First-principles data

RPBE//rev-vdW-DF2 gives AlF(N(CH3)2)2 adsorbed on the Al-terminated (110) surface of D0₂₃ ZrAl3 (remark: the same calculation in rev-vdW-DF2 missed its lab check) an E_ad (negative = bound) of -1.70 eV and a formation energy relative to Al(s), CH4(g), NH3(g), HF(g) and H2(g) of 1.28 eV.
RPBE//rev-vdW-DF2 predicts that AlFI2/Ni2Al3(10-11) (Al-terminated) (remark: the same calculation in rev-vdW-DF2 missed its lab check) has an E_ad (negative = bound) of -1.95 eV and a formation energy taking Al(s), HF(g), HI(g) and H2(g) as the reference states of -4.91 eV.
RPBE//rev-vdW-DF2 gives SiF2(CH3)2 adsorbed on the Pt(111) surface (remark: the same calculation in rev-vdW-DF2 missed its lab check) an E_ad (negative = bound) of 0.24 eV and a formation energy relative to CH4(g), SiH4(g), HF(g) and H2(g) of -1.62 eV.
optB88-vdW//rev-vdW-DF2 predicts that additional F atom adsorbed on the Si-terminated (10-12) surface of NbSi2 carrying 16.3 preadsorbed F per nm² (A = 1.53 nm²) (remark: the same calculation in rev-vdW-DF2 missed its lab check on clean surfaces; the surface itself rearranges; the layer rearranges into a higher form than its reference, and a lower one may exist; the layer has a lower arrangement that the search missed; may include a further rebuilding of the surface) has an E_ad (negative = bound) of -4.95 eV and a ΔE_ads relative to the clean surface (positive = weaker adsorption) of 0.18 eV.
r²SCAN+rVV10 predicts that NH2 adsorbed on bare 4H-SiC(11-20) (coverage 0.93 per nm², intact) (remark: this method missed its lab check) has an energy of adsorption, negative when adsorption is favorable of -3.45 eV.
RPBE//rev-vdW-DF2 predicts that surface-bound HF on (210)-oriented HfSi (silicon termination, axial lengths b < c < a) (remark: the same calculation in rev-vdW-DF2 missed its lab check) has an E_ad (negative = bound) of -0.36 eV.
r²SCAN+rVV10 gives adsorbed GeH4 on clean InP(110) (associative (non-dissociative) adsorption at 0.68 nm⁻²) (remark: this method missed its lab check) an energy of adsorption, negative when adsorption is favorable of -0.37 eV.
ωB97M-V//r²SCAN+rVV10 gives SiH(NMe2)3 adsorbed on hydroxylated monoclinic HfO2(001), with 7.6 bridging OH per nm² (associative (non-dissociative) adsorption at 0.95 nm⁻²) (remark: not checked against measurements) an energy of adsorption, negative when adsorption is favorable of -1.16 eV.
rev-vdW-DF2//r²SCAN+rVV10 predicts that HNMe2 adsorbed on GaAs(110), with one OH on each top Ga and one H on each top As (associative (non-dissociative) adsorption at 0.74 nm⁻²) (remark: not checked against measurements; the surface is metastable, as it has a lower form; at best metastable, as a reacted form is lower in r2SCAN+rVV10; a bond of the surface opens) has an energy of adsorption, negative when adsorption is favorable of -0.96 eV.
r²SCAN+rVV10 gives CO2 on fluorinated wurtzite ZnO(10-10) with 11.9 F/nm² (associative (non-dissociative) adsorption at 0.75 nm⁻²) (remark: not checked against measurements; the surface is metastable, as it has a lower form) an energy of adsorption, negative when adsorption is favorable of -0.39 eV.
optB88-vdW//rev-vdW-DF2 gives F atom adsorbed on Rh(111) at a Zn precoverage of 11.9 nm⁻² (A = 1.01 nm²) (remark: the same calculation in rev-vdW-DF2 missed its lab check on clean surfaces; the surface itself rearranges; the layer rearranges into a higher form than its reference, and a lower one may exist) an E_ad (negative = bound) of -4.70 eV and a ΔE_ads relative to the clean surface (positive = weaker adsorption) of -0.96 eV.
optB88-vdW//rev-vdW-DF2 gives NiCl2 adsorbed on Al/Ni-terminated NiAl(110) precovered with 12.8 Al per nm² (0.94 nm² cell) (remark: the same calculation in rev-vdW-DF2 missed its lab check on clean surfaces; it may split as it lands) an E_ad (negative = bound) of -4.71 eV and a ΔE_ads relative to the clean surface (positive = weaker adsorption) of -1.62 eV.
r²SCAN+rVV10 predicts that GaMe3 adsorbed on GaN(0001), with three F for every four top Ga atoms (associative (non-dissociative) adsorption at 0.95 nm⁻²) (remark: not checked against measurements; the slab has an unscreened polarization field; at best metastable, as a reacted form is lower in r2SCAN+rVV10; a bond of the surface opens) has an energy of adsorption, negative when adsorption is favorable of -2.15 eV.
r²SCAN+rVV10 gives EtSH adsorbed on fluorinated α-Al2O3(1-102), with 8.2 terminal F and 8.2 bridging F per nm² (associative (non-dissociative) adsorption at 0.82 nm⁻²) (remark: not checked against measurements; the surface is metastable, as it has a lower form; a bond of the surface opens) an energy of adsorption, negative when adsorption is favorable of -0.80 eV.
rev-vdW-DF2 predicts that Al(CH3)2Cl adsorbed on Al-terminated RuAl(100) precovered with 1.9 tmm per nm² (1.07 nm² cell, tmm: trimethylenemethane) (remark: this method missed its lab check on clean surfaces) has an E_ad (negative = bound) of -1.79 eV and a ΔE_ads relative to the clean surface (positive = weaker adsorption) of -0.02 eV.
r²SCAN+rVV10//rev-vdW-DF2 gives cyclo[C(CHCH3)CHCHCHCH] adsorbed on Ni-terminated δ-Ni2Si(100) (axes b < a < c) precovered with 15.3 Si per nm² (A = 1.05 nm²) (remark: the same calculation in rev-vdW-DF2 missed its lab check on clean surfaces) an E_ad (negative = bound) of -2.03 eV and a ΔE_ads relative to the clean surface (positive = weaker adsorption) of 0.96 eV.
vdW-DF2 predicts that SiH3(NMe2) adsorbed on Co(0001), with a full layer of H in fcc hollows (associative (non-dissociative) adsorption at 1.19 nm⁻²) (remark: not checked against measurements) has an energy of adsorption, negative when adsorption is favorable of -0.46 eV.
optB88-vdW//rev-vdW-DF2 predicts that RuCl4 adsorbed on Ru/Si-terminated CsCl-type RuSi(110) precovered with 16.5 Ru per nm² (A = 0.97 nm²) (remark: the same calculation in rev-vdW-DF2 missed its lab check on clean surfaces; the program warned about an electronic state; an adsorbed state may be short-lived; it may split as it lands) has an E_ad (negative = bound) of -6.98 eV and a ΔE_ads relative to the clean surface (positive = weaker adsorption) of -2.72 eV.
rev-vdW-DF2 predicts that SiI3CH2CHCH2 adsorbed on Co/Si-terminated CoSi2(110) (remark: this method missed its lab check) has an E_ad (negative = bound) of -1.74 eV and a formation energy relative to CH4(g), SiH4(g), HI(g) and H2(g) of -0.94 eV.
optB88-vdW//rev-vdW-DF2 predicts that Zn(C2H5)2* on C2H5-precovered Mo(110), 3.6 C2H5 nm⁻² (A = 1.12 nm²) (remark: the same calculation in rev-vdW-DF2 missed its lab check on clean surfaces; the layer rearranges into a higher form than its reference, and a lower one may exist; an adsorbed state may be short-lived) has an E_ad (negative = bound) of -1.48 eV.
HSE06-D3//r²SCAN+rVV10 predicts that Si(OEt)4 adsorbed on α-cristobalite SiO2(101) with 4.9 F per nm² (associative (non-dissociative) adsorption at 0.61 nm⁻²) (remark: not checked against measurements) has an energy of adsorption, negative when adsorption is favorable of -0.71 eV.
HSE06-D3//r²SCAN+rVV10 gives AlMe2(OiPr) adsorbed on hydroxylated bixbyite In2O3(111), with 3.4 bridging OH per nm² (associative (non-dissociative) adsorption at 0.56 nm⁻²) (remark: not checked against measurements; counts from the monomer, though the vapour can be largely dimers) an energy of adsorption, negative when adsorption is favorable of -3.12 eV.
RPBE//rev-vdW-DF2 predicts that N2H4 adsorbed on the Ir(211) surface with 1.6 preadsorbed Cp ligands per nm² (A = 1.82 nm²) (remark: the same calculation in rev-vdW-DF2 missed its lab check on clean surfaces) has an E_ad (negative = bound) of -0.73 eV.
optB88-vdW//rev-vdW-DF2 gives CH3OH adsorbed on Ru(10-15) precovered with 0.6 cymene per nm² (1.69 nm² cell, cymene: p-cymene) (remark: the same calculation in rev-vdW-DF2 missed its lab check on clean surfaces; the search may have missed a lower arrangement of the layer) an E_ad (negative = bound) of -0.99 eV.